Computed values

rev-vdW-DF2 gives an ordered monolayer of the carboxylic acid C9H18O2 (R-COOH → RCOO* + ½ H2, R = octyl) on bare (100) surface of ZrN (coverage 3.82 molecules nm⁻², 2 per surface cell) (remark: this kind of calculation missed its lab check) a d_SAM (top uncoated-surface atom to top adsorbate atom, excl. H) of 9.9 Å. rev-vdW-DF2 predicts that an ordered monolayer of the alcohol C10H5F17O (R-OH → RO* + ½ H2, R = 1H,1H,2H,2H-perfluorodecyl) on bare (100) surface of TiN (coverage 3.2 molecules nm⁻², 2 per surface cell) (remark: this kind of calculation missed its lab check) has a d_SAM (top uncoated-surface atom to top adsorbate atom, excl. H) of 13.2 Å. rev-vdW-DF2 gives an ordered monolayer of the aminosilane C15H36N2Si (O-H* + R-SiMe2(NMe2) → O-SiMe2R* + HNMe2, R = 11-aminoundecyl) on surface-hydroxylated alpha-Al2O3(0001) with bridged OH groups at an areal density of 15.3 nm⁻² (coverage 3.41 molecules nm⁻², 2 per surface cell) (remark: this kind of calculation missed its lab check) a d_SAM (top uncoated-surface atom to top adsorbate atom, excl. H) of 13.2 Å. rev-vdW-DF2 gives an ordered monolayer of the phosphonic acid C11H23O3P (R-PO(OH)2 → RPO3H* + H*, R = undec-10-enyl, H* on a surface anion) on bare (10-10) surface of GaN (coverage 4.06 molecules nm⁻², 2 per surface cell) (remark: this kind of calculation missed its lab check; protons moved, so the layer isn't quite the equation's product) a d_SAM (top uncoated-surface atom to top adsorbate atom, excl. H) of 13.3 Å. rev-vdW-DF2 gives an ordered monolayer of the thiol C11H25NS (R-SH → RS* + H*, R = 11-aminoundecyl, H* on a surface anion) on uncovered (10-10) surface of hexagonal wurtzite-type ZnO (coverage 3.98 molecules nm⁻², 2 per surface cell) (remark: this kind of calculation missed its lab check) a d_SAM (top uncoated-surface atom to top adsorbate atom, excl. H) of 12.6 Å. rev-vdW-DF2 gives an ordered monolayer of the phosphonic acid C12H27O3P (R-PO(OH)2 → RPO3H* + H*, R = dodecyl, H* on a surface anion) on bare (110) surface of RuO2 (coverage 5.1 molecules nm⁻², 2 per surface cell) (remark: this kind of calculation missed its lab check; r2SCAN+rVV10's magnetism here may be an artefact; not every molecule is bonded to the surface; protons moved, so the layer isn't quite the equation's product; without spin, though the layer may be magnetic) a d_SAM (top uncoated-surface atom to top adsorbate atom, excl. H) of 16.6 Å. rev-vdW-DF2 gives an ordered monolayer of the thiol C4H10S (R-SH → RS* + ½ H2, R = butyl) on bare CoSi2(111), ending in a Si-Co-Si trilayer (coverage 4.1 molecules nm⁻², 2 per surface cell) (remark: this kind of calculation missed its lab check) a d_SAM (top uncoated-surface atom to top adsorbate atom, excl. H) of 5.7 Å. rev-vdW-DF2 gives an ordered monolayer of the phosphonic acid C6H6F9O3P (R-PO(OH)2 → RPO3H* + ½ H2, R = 1H,1H,2H,2H-perfluorohexyl) on bare (110) surface of RuAl (coverage 2.66 molecules nm⁻², 1 per surface cell) (remark: this kind of calculation missed its lab check; r2SCAN+rVV10's magnetism here may be an artefact) a d_SAM (top uncoated-surface atom to top adsorbate atom, excl. H) of 8.8 Å. rev-vdW-DF2 gives an ordered monolayer of the alkyne C8H6 (R-C≡CH → RCC* + ½ H2, R = phenyl) on bare (110) surface of NiAl (coverage 3.46 molecules nm⁻², 2 per surface cell) (remark: this kind of calculation missed its lab check) a d_SAM (top uncoated-surface atom to top adsorbate atom, excl. H) of 5.6 Å. rev-vdW-DF2 predicts that an ordered monolayer of the alkene C13H27N (Ge-H* + R-CH=CH2 → Ge-CH2CH2R*, R = 11-aminoundecyl) on (100)-oriented germanium (2x1 reconstruction, each dimer atom passivated by one hydrogen atom) (coverage 3.13 molecules nm⁻², 1 per surface cell) (remark: this kind of calculation missed its lab check) has a d_SAM (top uncoated-surface atom to top adsorbate atom, excl. H) of 10.4 Å. rev-vdW-DF2 gives an ordered monolayer of the amine C4H11N (R-NH2 → RNH2*, R = butyl) on clean tantalum (110) surface (coverage 4.35 molecules nm⁻², 1 per surface cell) (remark: this kind of calculation missed its lab check) a d_SAM (top uncoated-surface atom to top adsorbate atom, excl. H) of 6.7 Å. rev-vdW-DF2 gives an ordered monolayer of the carboxylic acid C7H5F9O2 (R-COOH → RCOO* + ½ H2, R = 1H,1H,2H,2H-perfluorohexyl) on bare Ag(111) (3.47 molecules per nm², 1 per cell) (remark: this kind of calculation missed its lab check) a d_SAM (top uncoated-surface atom to top adsorbate atom, excl. H) of 9.8 Å.